Calculated properties

Cu (space group Fm-3m), in tension along [221], other stresses relaxed; r²SCAN; distance between the Cu-Cu neighbours that the load stretches most (at 10% tensile strain) 2.837 Å